Simulation summary

PBEsol on HSE06 geometries predicts that the Sn–F complex (Sn$_{Ga}$–F$_{i}$) in ZnGaInO$_4$ (P2/m, no. 10) (Ga and Zn ordered in rows, charge +1, spin 1/2, about Cs symmetry, nucleus: Ga with 5 O at 1.90 to 2.01 Å, 2.01 Å from the atom with the most spin) (remark: the sign means little, as η is near 1) has a C$_Q$(⁶⁹Ga) of 9.54 MHz.

DD-PBE0 on HSE06 geometries predicts that C on the O site in monoclinic Ga$_2$O$_3$ (charge +1, spin 1/2, on the O site with 3 Ga at a mean 1.87 Å, about Cs symmetry, nucleus: Ga with 3 O at 1.83 to 1.91 Å and 1 C at 1.97 Å, 1.97 Å from the atom with the most spin, mean of 2 alike) (remark: this charge is never the stable one) has a C$_Q$(⁶⁹Ga) of -33.4 MHz and a net unpaired spin inside the atomic Voronoi polyhedron of 0.016 electrons.